formula & symmetry & functional & density of states at the Fermi energy [per eV per atom] \\
\hline
rhombohedral Sn2AsSe & R-3m & r2SCAN+rVV10 & 0.52 \\
La6ZnGe & I4/mmm & r2SCAN & 0.78 \\
orthorhombic Fe3Y2Si5 & Ibam & r2SCAN & 0.29 \\
tetragonal InPd4Sr2Si3 & P-4m2 & r2SCAN & 0.51 \\